Calculated properties

Formula; Space group; System; Theory; Remark; Result
chromium iridium oxide CrIrO4; Cmmm, No. 65; neutral V_O; r²SCAN; -; change of the net moment by a vacancy -0.47 μB
Na2Ti3O7; P21/m; -; the study of doping limits (r2SCAN, against HSE06's band edges); -; p-type doping limit above the valence-band top 1.99 eV
BaSrGdBiO6; P2_1, No. 4; -; r2SCAN+rVV10; the magnetic order is undecided; magnetic moment 0.00 μB per atom
radium manganese phosphide RaMn2P2; I4/mmm, No. 139; -; r²SCAN; -; formation energy -1.00 eV per atom